Computed values

## AsFeO₆Sr₂ [No. 87], AFM, alternating (110) planes
DFT-PBEsol results
largest spin moment on one atom: 3.797 μB
median energy of the optical transitions: 3.407 eV
energy relative to the ferromagnetic start: -146.1 meV per Fe atom

## RuCo2Ni2Si10 [R3m]
revTPSS results
remark: doubtful: it includes the strain energy of another functional's geometry
formation energy: -0.48 eV/atom

## AsK₂O₄Y [No. 10]
DFT (r2SCAN) results
hole mass (harmonic mean over directions): 0.900 m_e
median energy of the optical transitions: 6.552 eV

## La₂NbO₈Ta [No. 3]
DFT (r2SCAN) results
formation energy: -3.52 eV/atom

## HfO₆PbSn₂ [No. 99]
mBJ results
mean electron effective mass: 0.39 m_e

## TaFeCo4 [F-43m]
SCAN+rVV10 results
remark: doubtful: it includes the strain energy of another functional's geometry
formation energy: -0.09 eV/atom

## Pt₂Se₇TeZr₂ [No. 156], applied [11̄00]–[112̄0] shear of +2.4%
HSE06+D3(BJ) results
density of states within about 0.4 eV of the Fermi level: 0.102 states/eV per atom

## In4Al2NAs5 [P3m1], -3% biaxial strain in the (0001) plane
hybrid DFT (HSE06) results
calculated band gap: 0.00 eV

## Ag2AlFeCl6I2 [P1], no spin
DFT (r2SCAN) results
lattice constant a: 5.885 Å
lattice constant b: 6.012 Å
lattice constant c: 20.76 Å
density: 3.484 g/cm³
mean distance to the nearest neighbour: 2.273 Å

## CoN₂O₈Sr₂ [No. 12], at 2 GPa
DFT (r2SCAN) results
remark: doubtful: the cells may be in different spin or electronic states, so their differences needn't come from the stated change
volume: 12.6 Å³/atom

## MnCrB4 [P6/mmm]
hybrid DFT (HSE06) results
density of states within about 0.4 eV of the Fermi level: 0.217 states/eV per atom
spin polarisation near the Fermi level: 36.08 %
largest spin moment on one atom: 3.481 μB

## Se2S [P21]
DD-PBE0 results
calculated band gap: 2.63 eV

## Zn3Hg3Se5Te [P3m1]
SG4 results
formation energy: -0.33 eV/atom

## Ir₅RuSi₄Ta₂ [No. 139]
hybrid DFT (HSE06) results
formation energy: -0.77 eV/atom

## Pb3S2Te [C2/m], C2/m order
DFT (LDA) results
remark: doubtful: it includes the strain energy of another functional's geometry
energy relative to the C2/c order: -10.67 meV/atom

## SiGeO4 [I-4], +3.6% shear strain between [100] and [001]
DFT (r2SCAN) results
energy relative to the unstrained cell: 1.504 meV/atom
shear stress: 0.839 GPa